Computed values

1. TiAu2 [I4/mmm]: TM density of states within about 0.2 eV of the Fermi energy 0.503 states/eV per atom, average Fermi velocity 2.680 10⁵ m/s, electron spin polarization in an energy window around EF 41.89 %, maximum spin magnetic moment on a single atom 0.317 μB
2. YPd₂Al₃ [P6/mmm, no. 191]: HSE06 density of states within about 0.2 eV of the Fermi energy 0.369 states/eV per atom
3. SrMn₂Sn₂ [I4/mmm, no. 139]: SCAN+rVV10 density of states within about 0.2 eV of the Fermi energy 0.287 states/eV per atom, maximum spin magnetic moment on a single atom 3.998 μB
4. Ta₄VCN₄ [P3m1, no. 156]: PBEsol density of states within about 0.2 eV of the Fermi energy 0.357 states/eV per atom, polycrystalline shear modulus in the Voigt-Reuss-Hill approximation 232.8 GPa, Hill Young's modulus EH 569.8 GPa, stiffness matrix element C11 636.8 GPa, stiffness matrix element C12 204.7 GPa, stiffness matrix element C13 145.4 GPa
5. RhSn₂ [I4/mcm, no. 140], +1% (001) biaxial strain: AM05 density of states within about 0.2 eV of the Fermi energy 0.394 states/eV per atom, energy difference ΔE with respect to the unstrained lattice 2.649 meV atom⁻¹, direction-averaged in-plane stress σip (positive for tension) 2.410 GPa
6. Cd₂ScGe [P4/mmm, no. 123], using the Mg₂ScGe cell parameters: rVV10 density of states within about 0.2 eV of the Fermi energy 0.381 states/eV per atom
7. V₄ZnAlC₂ [P6̄m2, no. 187]: HISS density of states within about 0.2 eV of the Fermi energy 0.474 states/eV per atom
8. Ti₂AuNiAl₂ [P6̄m2, no. 187]: OFR2 density of states within about 0.2 eV of the Fermi energy 0.889 states/eV per atom
9. HfNiCuIn [F-43m]: HSE06 density of states within about 0.2 eV of the Fermi energy 0.261 states/eV per atom, average Fermi velocity 6.508 10⁵ m/s
10. L21 TiPd₂Sn: PBEsol density of states within about 0.2 eV of the Fermi energy 0.620 states/eV per atom, average Fermi velocity 3.391 10⁵ m/s, isotropically averaged Drude plasma energy 3.606 eV, direction-averaged ρλ 14.33 10⁻¹⁶ Ω m²
11. MgPt₂Si₂ [C2/m, no. 12]: LDA density of states within about 0.2 eV of the Fermi energy 0.278 states/eV per atom
12. Pt2Ni2CuRu3 [Fmmm], -1% biaxial strain in the (001) plane: HSE06 density of states within about 0.2 eV of the Fermi energy 0.709 states/eV per atom, energy difference ΔE with respect to the unstrained lattice 2.840 meV atom⁻¹, direction-averaged in-plane stress σip (positive for tension) -3.856 GPa
13. Ti₂MoNi [Fm3̄m, no. 225], using the Ti₂MoAl cell parameters: PBEsol density of states within about 0.2 eV of the Fermi energy 0.584 states/eV per atom, average Fermi velocity 3.120 10⁵ m/s, maximum spin magnetic moment on a single atom 0.000 μB, isotropically averaged Drude plasma energy 3.262 eV, direction-averaged ρλ 16.52 10⁻¹⁶ Ω m²
14. In₂BNP₂ [Cm, no. 8], -2.25% strain along [001], no Poisson relaxation: optPBE-vdW density of states within about 0.2 eV of the Fermi energy 0.037 states/eV per atom, energy difference ΔE with respect to the unstrained lattice 4.508 meV atom⁻¹, applied uniaxial stress (σ > 0 for tension) -3.565 GPa
15. TiSiCSn [R3m, no. 160]: PBEsol density of states within about 0.2 eV of the Fermi energy 0.868 states/eV per atom, average Fermi velocity 2.056 10⁵ m/s, electron spin polarization in an energy window around EF 1.88 %, maximum spin magnetic moment on a single atom 0.354 μB
16. HfTa₃Rh₄ [Cm, no. 8], +1.6% (001) biaxial strain, out-of-plane dimension fixed: optB86b-vdW density of states within about 0.2 eV of the Fermi energy 0.820 states/eV per atom
17. NbAuLi [Cmme, no. 67]: HISS density of states within about 0.2 eV of the Fermi energy 0.291 states/eV per atom
18. Ru₅Ni [P6̄m2, no. 187], uniaxial strain ε = +1.2% along [11̄00]: r2SCAN density of states within about 0.2 eV of the Fermi energy 0.922 states/eV per atom, energy difference ΔE with respect to the unstrained lattice 2.587 meV atom⁻¹, applied uniaxial stress (σ > 0 for tension) 5.295 GPa
19. ZrAlC₂ [P4/mmm, no. 123]: r2SCAN density of states within about 0.2 eV of the Fermi energy 0.592 states/eV per atom, average Fermi velocity 4.689 10⁵ m/s, polycrystalline shear modulus in the Voigt-Reuss-Hill approximation 108.6 GPa, Hill Young's modulus EH 275.2 GPa, stiffness matrix element C11 359.6 GPa, stiffness matrix element C12 128.2 GPa
20. Fe3PbSi2 [P-6m2]: r2SCAN+rVV10 density of states within about 0.2 eV of the Fermi energy 0.459 states/eV per atom, electron spin polarization in an energy window around EF 10.36 %, maximum spin magnetic moment on a single atom 2.459 μB
21. LiTi₂C [R3m, no. 160]: rev-vdW-DF2 density of states within about 0.2 eV of the Fermi energy 0.913 states/eV per atom, average Fermi velocity 1.901 10⁵ m/s
22. Pt₂Cu₅Ni [I4/mmm, no. 139], -1% (100) biaxial strain: BEEF-vdW (remark: doubtful: the average over energy may be far from the value at the Fermi level itself, and can even change the other way) density of states within about 0.2 eV of the Fermi energy 0.724 states/eV per atom
23. Zr₃S₅Te [P3m1, no. 156], at a pressure of 6 GPa: rVV10 density of states within about 0.2 eV of the Fermi energy 0.231 states/eV per atom
24. TiCu2Pt [P4mm]: PBEsol density of states within about 0.2 eV of the Fermi energy 0.763 states/eV per atom, average Fermi velocity 3.320 10⁵ m/s, polycrystalline shear modulus in the Voigt-Reuss-Hill approximation 59.90 GPa, Hill Young's modulus EH 161.8 GPa, stiffness matrix element C11 232.1 GPa, stiffness matrix element C12 148.0 GPa
25. TiCo2Al3 [P4/mmm]: PBEsol density of states within about 0.2 eV of the Fermi energy 0.520 states/eV per atom, polycrystalline shear modulus in the Voigt-Reuss-Hill approximation 100.6 GPa, Hill Young's modulus EH 249.1 GPa, stiffness matrix element C11 282.5 GPa, stiffness matrix element C12 86.22 GPa, stiffness matrix element C13 121.6 GPa
26. MoNb₄CN₄ [P3m1, no. 156]: HSE06 density of states within about 0.2 eV of the Fermi energy 0.191 states/eV per atom
27. ordered Sn₀.₅Ge₀.₅ [P6̄m2, no. 187], uniaxial strain ε = -3% along [0001]: WC density of states within about 0.2 eV of the Fermi energy 0.058 states/eV per atom
28. Y₂LuAlO [P4/mmm, no. 123], at a pressure of 10 GPa: HSE06 density of states within about 0.2 eV of the Fermi energy 0.465 states/eV per atom
29. ZrRh₂Au [P4/mmm, no. 123], using the ZrRh₂Cu cell parameters: SCAN density of states within about 0.2 eV of the Fermi energy 0.689 states/eV per atom, average Fermi velocity 3.691 10⁵ m/s
30. CaCuGe [P4/nmm]: r2SCAN density of states within about 0.2 eV of the Fermi energy 0.491 states/eV per atom
31. Ni₅Cu [P4/mmm, no. 123]: BEEF-vdW density of states within about 0.2 eV of the Fermi energy 1.532 states/eV per atom, electron spin polarization in an energy window around EF -76.15 %, maximum spin magnetic moment on a single atom 0.662 μB
32. Mo₇Ir [Pm3̄, no. 200], using the Ta₇Ir cell parameters: OFR2 (remark: doubtful) density of states within about 0.2 eV of the Fermi energy 0.841 states/eV per atom